DFT results

Compound  Case  Functional  Result
gaseous Pt(CO)3(py)  py: pyridine  PBE0-D3(BJ)  d_Pt-C (central atom-ligand bond) 1.911 angstrom; d_Pt-N (central atom-ligand bond) 2.458 angstrom; IAO charge on the central Pt 0.68 e; q_Bader(Pt), central atom 0.33 e
gas-phase ligand exchange Pt(CH3)3Cp + BH3 → PtH(CH3)2Cp + BH2CH3  -  ωB97X-D3(BJ)  Pt–C bond distance (reacting bond, first reactant) 2.05 angstrom; Mayer bond order of the reacting Pt-C bond in the first reactant 0.94; Hirshfeld stockholder charge of the first reactant's platinum atom 0.49 e; internuclear distance of the reacting B–H bond in the second reactant 1.20 angstrom; MBO(B–H) for the reacting bond in the second reactant 0.98; q_Hirshfeld(B) in reactant 2 0.18 e
an intermediate of the gas-phase ligand exchange Pt(CH3)3Cp + AlH3 → PtH(CH3)3 + AlH2Cp  singlet, with both the old and the new bonds  ωB97X-D3(BJ)  d(Pt–C) for the bond broken by the reaction 2.63 angstrom; bond order (Mayer) of the Pt–C bond broken on going from reactants to products 0.37; d(Al–H) for the bond broken by the reaction 1.79 angstrom; bond order (Mayer) of the Al–H bond broken on going from reactants to products 0.47; Pt–H distance (bond formed in the reaction) 1.77 angstrom; Pt–H Mayer BO (bond made in the reaction) 0.42
gaseous PtMe2⁻  doublet, anion of: dimethylplatinum  ωB97X-D3(BJ)  central atom–ligand distance d(Pt–C) 2.070 angstrom; θ_C-Pt-C 148 degrees
the gas-phase ligand exchange Pt(CH3)2(CO)2 + BH3 → PtH(CH3)(CO)2 + BH2CH3  -  ωB97X-D3(BJ)  Pt–C bond distance (reacting bond, first reactant) 2.09 angstrom; Mayer bond order of the reacting Pt-C bond in the first reactant 0.88; Hirshfeld stockholder charge of the first reactant's platinum atom 0.27 e; internuclear distance of the reacting B–H bond in the second reactant 1.20 angstrom; MBO(B–H) for the reacting bond in the second reactant 0.98; q_Hirshfeld(B) in reactant 2 0.18 e
gas-phase ligand exchange Pt(CH3)3Cp + SiH2Cl2 → Pt(CH3)2CpCl + SiH2ClCH3  -  ωB97X-D3(BJ)  Pt–C bond distance (reacting bond, first reactant) 2.05 angstrom; Mayer bond order of the reacting Pt-C bond in the first reactant 0.94; Hirshfeld stockholder charge of the first reactant's platinum atom 0.49 e; internuclear distance of the reacting Si–Cl bond in the second reactant 2.04 angstrom; MBO(Si–Cl) for the reacting bond in the second reactant 1.18; q_Hirshfeld(Si) in reactant 2 0.35 e
transition state of the gas-phase protolysis Pt(MeCp)(CH3)3 + HI → Pt(MeCp)(CH3)2I + CH4  singlet PES, step 2/2  ωB97X-D3(BJ)  d(Pt–C) for the bond broken by the reaction 2.63 angstrom; bond order (Mayer) of the Pt–C bond broken on going from reactants to products 0.30; d(H–I) for the bond broken by the reaction 2.76 angstrom; bond order (Mayer) of the H–I bond broken on going from reactants to products 0.10; Pt–I distance (bond formed in the reaction) 3.64 angstrom; Pt–I Mayer BO (bond made in the reaction) 0.25
intermediate of the gas-phase ligand exchange Pt(CH3)2(cod) + Si2H6 → PtH(CH3)(cod) + CH3SiH2SiH3  singlet, whose only reacting bonds are the old Pt-C and the new Pt-H; cod: 1,5-cyclooctadiene  ωB97X-D3(BJ)  d(Pt–C) for the bond broken by the reaction 2.16 angstrom; bond order (Mayer) of the Pt–C bond broken on going from reactants to products 0.81; d(Si–H) for the bond broken by the reaction 2.71 angstrom; bond order (Mayer) of the Si–H bond broken on going from reactants to products 0.04; Pt–H distance (bond formed in the reaction) 1.62 angstrom; Pt–H Mayer BO (bond made in the reaction) 0.75
gas-phase silylation Pt(CH3)3Cp + Si2H6 → Pt(SiH3)(CH3)2Cp + SiH3CH3  -  ωB97X-D3(BJ)  Pt–C bond distance (reacting bond, first reactant) 2.05 angstrom; Mayer bond order of the reacting Pt-C bond in the first reactant 0.94; Hirshfeld stockholder charge of the first reactant's platinum atom 0.49 e; Si–Si distance of the second reactant's reacting bond 2.33 angstrom; Mayer bond order (MBO) of the second reactant's reacting Si–Si bond 0.95; Hirshfeld atomic charge of Si at the reaction center in reactant 2 0.2 e